First-principles data

Task: estimate the r2SCAN result for Cl substituting for Al at the Σ5 (310)[001] symmetric tilt grain boundary in θ-CuAl₂ (replacing aluminum 2.5 Å from the grain-boundary plane, one solute atom for every 0.91 nm²) (remark: not checked against measurements; the solute relaxes over 1 Å off that site).
Answer: solute binding energy relative to a substitutional site in bulk CuAl₂, negative if bound -0.13 eV